{"compound": "O vacancy near the interface of an amorphous HfO2 layer on a WSe2 monolayer", "system": "6.3 Å into the amorphous HfO2 from interface 1, total charge 0, reaction: among the atoms of the O vacancy + H2, a step that breaks Hf-O, Hf-O, Hf-O and Hf-H and forms Hf-H and Hf-O", "method": "r2SCAN+rVV10", "remark": "one path at one site in one model; a more direct path may be much lower; the start was held apart, and is no minimum; the H2 is bound to the site; a doubtful saddle; no saddle lies above both ends; more than one step, with one saddle converged; the start differs between HSE06 and r2SCAN; only H's modes are counted; not checked against measurements", "ΔZPE of the forward barrier for H [eV]": 0.000, "ΔE_ZPE‡ (forward, D) [eV]": 0.000, "ΔE_ZPE,rev (H) [eV]": 0.002, "change in reverse barrier height due to zero-point energy, D case [eV]": 0.001, "ZPE correction to ΔE_rxn with ordinary hydrogen (protium) [eV]": -0.002, "ZPE correction to the reaction energy (D) [eV]": -0.001}
{"compound": "oxygen vacancy in amorphous In–Zn–O (In:Zn = 2:1)", "system": "averaged across sites", "method": "r2SCAN + transition-state theory", "remark": "a learned potential made the glass; not checked against measurements", "log10 rate constant (s⁻¹) at 100 °C for the lowest-barrier vacancy migration step, q = +2": 4.8, "log10 rate constant (s⁻¹) at 250 °C for the lowest-barrier vacancy migration step, q = +2": 7.1}
{"compound": "amorphous indium gallium tin oxide (In:Ga:Sn = 4:1:1 in atomic ratio) with interstitial hydrogen", "system": "155-atom model no. 4", "method": "r²SCAN", "remark": "a learned potential made the glass; not checked against measurements; the RPA puts such levels lower in energy", "thermodynamic transition level (+1/-1) below EC (most favorable site per charge state, only hydride configurations at q = -1) [eV]": -1.41, "(+1/-1) charge transition level below the conduction band minimum, between the most stable site of each charge state [eV]": -1.26}
{"compound": "initially bare CoSi2(111), ending in a Si-Co-Si trilayer, after adsorbing 0.9 S per nm²", "system": "reaction 1/2 S2(g) → S(surface), 1.10 nm² cell", "method": "RPBE//r2SCAN+rVV10", "remark": "not checked against measurements", "avg. reaction energy, zero to current coverage [eV]": -1.48}